When Ti substituting for Mn in Hf2CrMn3 (R-3m) (1 in 12) is calculated with DFT-PBEsol, the density of states within about 0.4 eV of the Fermi energy is 1.014 states/eV per atom, the near-E_F spin polarization is 15.84 %, the M_tot per cell is 4.566 μ_B and the max. atomic spin moment m_s is 0.780 μ_B.
When a Hf_Mo center (next to 4 Mo and 12 Ru) in Ti₃Mo₃Ru₇ (R3m, no. 160) (1 in 12) is calculated with hybrid DFT (HSE06), the density of states within about 0.4 eV of the Fermi energy is 0.802 states/eV per atom.
When a Zr_La center in LaIrAl₆ (P4/mmm, no. 123) (1 in 4) is calculated with mBEEF, the density of states within about 0.4 eV of the Fermi energy is 0.309 states/eV per atom.
We ran SCAN+rVV10 on Au₁₂In₃Bi (Amm2, no. 38) and found that its density of states within about 0.4 eV of the Fermi energy is 0.278 states/eV per atom.